First-principles data

Crystal & Space group & Case & Method & DOS near E_F (about ±0.4 eV) [states/eV per atom] \\
\hline
Sn12Au11PtSb12 & #146 & - & HSE06 & 0.412 \\
TiNb2Ta3C6 & #1 & neutral V_{Ta} (site 2 of 3), simulation box of 24 atoms & HSE06 & 0.217 \\